a shorted capacitor of wurtzite AlN (0001) between Ru(0001) electrodes, 16 cation planes thick, hcp Ru strained to fit the film, abrupt single-domain model, planes counted from the interface that the polarization points away from by r2SCAN+rVV10 (remark: not checked against measurements) => average Bader charge of the cations in cation plane 13 2.40 e, average Bader charge of the cations in cation plane 14 2.40 e, average Bader charge of the cations in cation plane 15 2.40 e, average Bader charge of the cations in cation plane 16 2.28 e